1. TiAl in P6̄m2, hexagonal, (1,1) superlattice: PBEsol direction-averaged Drude plasma frequency 4.702 eV, Drude plasma frequency for light polarized in the basal plane 5.150 eV, ωp ∥ c 3.647 eV, orientation-averaged ρλ product 7.676 10⁻¹⁶ Ω m², in-plane ρ0 × λ (⊥ c) 6.511 10⁻¹⁶ Ω m², c-axis resistivity scaling figure of merit (ρ0λ) 11.95 10⁻¹⁶ Ω m²
2. AgIr in P4/mmm, tetragonal, (1,1) superlattice: PBE direction-averaged Drude plasma frequency 7.093 eV, Drude plasma frequency for light polarized in the basal plane 8.092 eV, ωp ∥ c 4.470 eV, orientation-averaged ρλ product 5.061 10⁻¹⁶ Ω m², in-plane ρ0 × λ (⊥ c) 4.003 10⁻¹⁶ Ω m², c-axis resistivity scaling figure of merit (ρ0λ) 10.72 10⁻¹⁶ Ω m²